Simulation summary

Within PET-OMat-S+D3(BJ) (machine-learned potential), GaInSbP (space group No. 8) is found to have a formation energy of -0.1 eV per atom.

Within BEEF-vdW, VO2 (vanadium(IV) oxide) (space group No. 186) is found to have a formation energy of -2.2 eV per atom. In experiments on VO2 (monoclinic distorted rutile, P21/c), the formation enthalpy is -2.466 eV/atom (298.15 K).

MgZn (space group Cmcm) was studied in HSE06 hybrid DFT (remark: doubtful: it includes the strain energy of another functional's geometry), where its formation energy equals -0.1 eV per atom. Experimentally, MgZn (phase not stated) has a formation enthalpy of -17.6 kJ/mol, or -0.0912 eV/atom.

W2ZrS6 (space group No. 12) was studied in rVV10, where its formation energy equals -1.0 eV per atom.

Within r2SCAN meta-GGA, Cd5Hg3S5Se3 (space group No. 156) is found to have a formation energy of -0.6 eV per atom.

GaK2BC2 (space group No. 12) was studied in AM05 (remark: doubtful: it includes the strain energy of another functional's geometry), where its formation energy equals 0.5 eV per atom.

Within DFT (PBEsol), Sc2PSb (space group No. 123) is found to have a formation energy of -1.1 eV per atom.

Within HSE06 hybrid DFT, Au3RbSi (space group No. 160) is found to have a formation energy of -0.2 eV per atom.